## MnB12H12 (C2/m)
r2SCAN+rVV10 results
shortest B–H distance: 1.18 angstrom
shortest Mn–H distance: 1.98 angstrom

## TlCuRhCl6 (C2)
r2SCAN+U+rVV10 results
energy above the convex hull: 55 meV atom⁻¹
crystal density: 4.21 g cm⁻³
formation energy with SOC: -0.831 eV atom⁻¹

## HfFeSi2 (Pnma)
DFT (r2SCAN) results
calculated E_gap: 0.0 eV

## Pt₂LaSr (Amm2, orthorhombic)
DFT (r2SCAN) results
B_0: 69 GPa

## BiInLa₄N (Cmcm, orthorhombic)
r2SCAN+rVV10 results
D(E_F): 0.73 per eV per atom

## Au₂MgBa (R-3m, rhombohedral)
DFT (r2SCAN) results
calculated E_gap: 0.0 eV

## Gd2YMg3AuGa2 (Amm2)
DFT (r2SCAN) results
per-atom electron population of the occupied Gd(5d) states: 2.3
occupied Gd 5d band centre relative to E_F: -1.64 eV
per-atom electron population of the occupied Gd(4f) states: 7.0
occupied Gd 4f band centre relative to E_F: -5.35 eV
per-atom electron population of the occupied Y(4d) states: 2.2
occupied Y 4d band centre relative to E_F: -1.61 eV

## Sn₃Te (P4/mmm, tetragonal)
r2SCAN+rVV10 results
stiffness matrix element C11: 90.9 GPa
stiffness matrix element C12: 61.9 GPa
stiffness matrix element C13: 5.1 GPa
stiffness matrix element C33: 140 GPa
stiffness matrix element C44: 16.6 GPa
stiffness matrix element C66: 64.1 GPa

## NiSi₆₄ (R-3m, rhombohedral)
DFT (r2SCAN) results
per-atom electron population of the occupied Ni(3d) states: 9.1
occupied Ni 3d band center relative to the valence band maximum: -1.80 eV
per-atom electron population of the occupied Si(3p) states: 2.8
occupied Si 3p band center relative to the valence band maximum: -3.88 eV

## RhCa₂Sb₂ (C2/m, monoclinic)
r2SCAN+rVV10 results
ratio of absorption cross-section to particle volume for a small sphere suspended in water at wavelengths of 400 to 700 nm: 18 μm²/μm³
ratio of absorption cross-section to particle volume for a small sphere suspended in water at wavelengths of 700 to 1350 nm: 8.5 μm²/μm³

## Cd4B6O13 (I-43m)
DFT (r2SCAN) results
per-atom electron population of the occupied Cd(4d) states: 9.9
occupied Cd 4d band center relative to the valence band maximum: -6.12 eV
per-atom electron population of the occupied B(2p) states: 1.1
occupied B 2p band center relative to the valence band maximum: -5.74 eV
per-atom electron population of the occupied O(2p) states: 5.0
occupied O 2p band center relative to the valence band maximum: -2.98 eV

## Al2SiSe (I-42d)
DFT (r2SCAN) results
ΔE_f: -0.4 eV atom⁻¹

## AlAsSe₄ (C2/c, monoclinic)
r2SCAN+rVV10 results
average Bader charge of Al: 2.23 e
average Bader charge of As: 0.64 e
average Bader charge of Se: -0.72 e

## Cu4Au3 (I4/mmm)
DFT (r2SCAN) results
interband ε_2 averaged over 800–2500 nm: 18

## Ga₃Cr₂V₃ (Imm2, orthorhombic)
DFT (r2SCAN) results
V 3d partial density of states at the Fermi level per eV per V atom: 0.79
Cr 3d partial density of states at the Fermi level per eV per Cr atom: 0.30
Ga 4s partial density of states at the Fermi level per eV per Ga atom: 0.007
Ga 4p partial density of states at the Fermi level per eV per Ga atom: 0.094

## W3Cr2 (P4/mmm)
DFT (r2SCAN) results
R at λ = 450 nm: 58 %
R at λ = 550 nm: 57 %
R at λ = 633 nm: 56 %
R at λ = 650 nm: 56 %